Simulation summary

LaZnSbS in R-3m by HSE -> calculated least direct gap 0.35 eV, calculated band gap with spin-orbit coupling 0.12 eV, calculated least direct gap with spin-orbit coupling 0.12 eV